First-principles data

| Crystal | Space group | System | observed | Theory | Remark | Result |
|---|---|---|---|---|---|---|
| hcp Tb | P63/mmc | - | ordered moment 9.5 μB (hcp, for Tb, neutron diffraction) | LDA | 4f moments left out | spin moment of Tb 0.00 μB |
| BaSrTi2O6 | Fm-3m | on the r2SCAN structure | Ba0.5Sr0.5TiO3 (alloy, Pm-3m): optical gap 3.2 eV (film, spin-coated at 8000 rpm on Si(100), annealed 850 C, reflectance Tauc plot) | an optimally tuned hybrid with spin-orbit coupling | - | calculated band gap 3.45 eV |